SrMgP3O2N5 (P21/c), (10-1) face, terminated by P over 2 N, O, SrMgN, P2O, 2 N, 2 N, P2O, SrMgN, O, 2 N, P, P, 2 N, O, SrMgN and P2O by r2SCAN → surface energy σ 1.91 J m⁻²
CdGaSbS (R3m), Ga on Cd's site, in the growth that favours it most by r2SCAN+rVV10 with HSE06 band edges (remark: further charges may be stable) → ΔE_f(q = +1) with the Fermi energy at the VBM 0.30 eV, ΔE_f(q = -1) with the Fermi energy at the VBM 2.04 eV
GaTeCl (Pnnm), H_i, at the defect's most favorable μ limit by r2SCAN+rVV10 with HSE06 band edges → ΔE_f(q = +1) with the Fermi energy at the VBM 0.27 eV, ΔE_f(q = -1) with the Fermi energy at the VBM 3.70 eV
Si2N2O (Cmc21), Al on Si's site next to a vacancy of N by r2SCAN (remark: Al_Si–v_N(+2) can rearrange into a lower defect; Al_Si–v_N can rearrange into a lower defect; v_N(+3) can rearrange into a lower defect; v_N can rearrange into a lower defect) → E_bind for (Al_Si–V_N)^•• formed from Al_Si′ + V_N^••• (isolated defects minus complex) 2.79 eV
Ag7TaS6 (Pc), Cl_S, crystallographic site 2a located at 0.94, 0.25, 0.36 by HSE06 → (+1/0) charge transition level above the VBM 1.67 eV, (+1/0) charge transition level below the CBM 0.02 eV
SrZn2F6 (C2/m), (110) surface, ending in F over F and Zn, from the bulk band edges by r2SCAN → electron affinity 2.73 eV
rutile SnO2 (P42/mnm), N on O's site by r2SCAN (remark: N_O(+5) can rearrange into a lower defect; N_O(+5) may not be converged; N_O(+4) may not be converged; the host may rearrange around N_O(+4); the host may rearrange around N_O(+5)) → (+5/+4) charge transition level above the VBM -0.57 eV
Zn3TeSe2 (Cc), Se_i by r2SCAN+rVV10 with HSE06 band edges → (+2/+1) charge transition level above the VBM 0.16 eV, (+2/+1) charge transition level below the CBM 2.11 eV, (+1/0) charge transition level above the VBM 0.30 eV, (+1/0) charge transition level below the CBM 1.97 eV, (0/−2) charge transition level above the VBM 2.24 eV, (0/−2) charge transition level below the CBM 0.03 eV
θ-Al2O3, V_O^× (on the site with bonds of Al 1.75, Al 1.75, Al 1.87 Å), net charge 0 by r2SCAN (remark: this method missed its lab check) → formation energy with the chemical potential set to half the energy of a free O2 molecule 6.78 eV
YGaS3 (Ama2), Ga_S, 4b (0.25, 0.07, 0.71) by r2SCAN+rVV10 with HSE06 band edges → (+3/+1) charge transition level above the VBM 1.24 eV, (+3/+1) charge transition level below the CBM 1.61 eV, (−1/−2) charge transition level above the VBM 2.50 eV, (−1/−2) charge transition level below the CBM 0.34 eV
CsSCN (Pnma), F_S by r2SCAN+rVV10 with HSE06 band edges → unpaired-spin count for q = +1 0.00, unpaired-spin count for q = 0 1, unpaired-spin count for q = -1 0.00
Ga2SbAs (I-42d), Ga vacancy by r2SCAN+rVV10 with HSE06 band edges → unpaired-spin count for q = -2 1, unpaired-spin count for q = -3 0.00
SrGa2O4 (P21/c), Li_Sr, site multiplicity 4, Wyckoff letter e, coordinates 0.22 0.61 0.23 by r2SCAN with HSE06 band edges (remark: further charges may be stable) → (0/−1) charge transition level above the VBM 1.59 eV, (0/−1) charge transition level below the CBM 2.94 eV
Zn2TeSe (P-4m2), V_Zn, at the defect's most favorable μ limit by r2SCAN+rVV10 with HSE06 band edges → ΔE_f(q = +2) with the Fermi energy at the VBM 2.17 eV, ΔE_f(q = 0) with the Fermi energy at the VBM 2.05 eV, ΔE_f(q = -1) with the Fermi energy at the VBM 2.22 eV, ΔE_f(q = -2) with the Fermi energy at the VBM 2.93 eV
Nb6Zn7 (R-3m), (10-11) face, terminated by Nb over 2 Zn by r2SCAN → workfunction 4.25 eV
Ni8GeSi7 (P-1), V_Si^×, 2i site at (0.45, 0.86, 0.63), Si-rich conditions by r2SCAN → defect formation enthalpy ΔH_f 1.65 eV
Cs2KTiF6 (Immm), (001) face, terminated by F over 2 Cs, from the bulk band edges by HSE06 → ionization energy 3.30 eV
In7AlAs8 (F-43m), Ni_In, crystallographic site 4a located at 0, 0, 0 by r2SCAN+rVV10 with HSE06 band edges → free-to-bound emission linewidth at 300 K (hole capture in charge state -1) 0.18 eV
Ba3Al3As5 (R-3c), As_Al, frac. coords [0.03, 0.48, 0.05], Wyckoff symbol 36f by r2SCAN+rVV10 with HSE06 band edges → (+2/+1) charge transition level above the VBM 0.17 eV, (+2/+1) charge transition level below the CBM 1.78 eV, (+1/0) charge transition level above the VBM 0.17 eV, (+1/0) charge transition level below the CBM 1.78 eV, (0/−1) charge transition level above the VBM 1.22 eV, (0/−1) charge transition level below the CBM 0.72 eV
Y2Cu2O5 (Pna21), pair of Cu_Y and Y_Cu antisite defects, charge: 0 by r2SCAN → antisite pair formation energy (nearby sites) 2.06 eV
MgSi0.75Ge0.25As2 (I-42d), random-alloy phase by HSE06 → calculated band gap 1.83 eV
RbH2PO3 (P21/c), (100) face, terminated by H over HO, P (out of RbPO), half a plane of O, RbO (out of RbPO), H and O, from the bulk band edges by HSE06 → ionization energy 6.74 eV
zinc blende CdTe, V_Te–As_Te pair by r2SCAN (remark: the host may rearrange around As_Te–v_Te(-1)) → metastable (0/−1) charge transition level above the VBM 0.50 eV
CaCu5-type YFe5, (10-11) face, terminated by half a plane of Fe over Fe and YFe2 by r2SCAN → mean in-plane tensile surface stress 1.1 N/m